AgAlSe3SiTe (space group P1, No. 1) by LDA → electron effective mass m* 0.59 m0
BaPtWO6 (space group P312) by PBEsol (remark: doubtful) → electron effective mass m* 2.38 m0
As2BeSi (space group Pna21, No. 33) by GLLB-SC → electron effective mass m* 0.34 m0
AlGaIn2S4 (space group P1, No. 1) by r²SCAN → electron effective mass m* 0.30 m0
LiNa2S4Ta (space group P-42m, No. 111) by rSCAN → electron effective mass m* 1.75 m0
Hf2S5SeZr (space group Cm, No. 8) by rVV10 (remark: doubtful) → electron effective mass m* 0.64 m0
Au3BiH3La3PSb (space group R3, No. 146) by rMS-RPBEl → electron effective mass m* 0.26 m0
HgGaAlTeS2Se (space group P1) by optB86b-vdW → electron effective mass m* 0.16 m0
HgSc2SeTe3 (space group P1, No. 1) by PBEsol → electron effective mass m* 0.40 m0
OSb2Sr4 (space group I4mm, No. 107) by r²SCAN → electron effective mass m* 0.24 m0
Br2CaCd (space group R-3m, No. 166) by r²SCAN → electron effective mass m* 0.40 m0
Ba3NbSe9SrTa (space group P3m1, No. 156) by SCAN → electron effective mass m* 0.30 m0